Calculations on AgInTe$_{4}$Zn$_{2}$ (I-42m, #121) with a model fitted to full electron-phonon transport (PBEsol, on bands fitted to HSE06's, with spin-orbit coupling) yield a p-type PF_max of 14 μW/(cm K²).